rVV10 gives 2H-TaS₂ (ε_[11̄00] = +1.5%, uniaxial) a computed VBM–CBM gap of 0.00 eV.
HISS gives Ga2PAs (P3m1) a computed VBM–CBM gap of 1.98 eV. Experiment gives GaP0.5As0.5 (alloy, F-43m) a band gap of 2.05 eV.